Simulation summary

## SnV2O7 (Pa-3, #205)
r2SCAN results
modulus of rigidity (G): 32 GPa
modulus of elasticity in tension: 83 GPa

## Mn2Rh (Cmcm, #63)
r2SCAN results
modulus of rigidity (G): 80 GPa
modulus of elasticity in tension: 200 GPa